Computed values

4H-SiC, point defect O_C, site 2b at 1/3 2/3 0.44
functional: DD-RSH-CAM
remark: further charges may be stable
emission linewidth at room temperature for hole capture by the +1 charge state: 0.47 eV

Nb1.5Fe0.5O5 (C2/c, #15), randomly mixed alloy
functional: r2SCAN
mixing enthalpy ΔH_mix: 43.2 meV/atom
ΔH_mix/[x(1 − x)]: 0.806 eV per shared site
mass density: 5.19 g cm⁻³
excess volume relative to Vegard's law: 0.4 %

rhombohedral ordered LiTa0.5Nb0.5O3 (R3, #146), point defect V_O, site 9b at 0.05 0.34 0.78
functional: r²SCAN with HSE06 band edges
remark: further charges may be stable
emission linewidth at room temperature for hole capture by the +1 charge state: 0.62 eV

B1 YN, point defect N_i
functional: r²SCAN with HSE06 band edges
E_ZPL (hole capture, initial charge 0): 0.64 eV
lattice relaxation energy for hole capture by the 0 charge state: 0.32 eV
mean phonon energy E_ph for capture of a hole by the 0 charge state: 115 meV
classical barrier for nonradiative hole capture in charge state 0: 0.08 eV